## gaseous V(SiH3)Cl3
PBE0-D3(BJ) results
r(V-Si) between the central atom and the ligand: 2.475 Å
shortest V-Cl distance, centre to ligand: 2.119 Å
upper end of the range of central V to ligand Cl distances: 2.138 Å
partial charge on the central V from IAO population analysis: 1.03 e
Q_Bader of the central V: 1.49 e